Calculated properties

Q: What does PBEsol give for Ta2ZnO6 (P42/mnm) (remark: without LO-TO splitting)?
A: The highest phonon wavenumber at q = 0 (without LO–TO splitting) is 875 cm-1.

Q: What does PET-OMAD-S (machine-learned potential) give for CaCuPtGe2 (I-4m2) (remark: without LO-TO splitting)?
A: The highest phonon wavenumber at q = 0 (without LO–TO splitting) is 242 cm-1.

Task: estimate the PBEsol result for Ni2RhBa2 (R-3m) (remark: without LO-TO splitting).
Answer: highest phonon wavenumber at q = 0 (without LO–TO splitting) 232 cm-1

Q: What does PET-OMat-S (machine-learned potential) give for Ni3Pt3Ir (R-3) (remark: without LO-TO splitting)?
A: The highest phonon wavenumber at q = 0 (without LO–TO splitting) is 237 cm-1.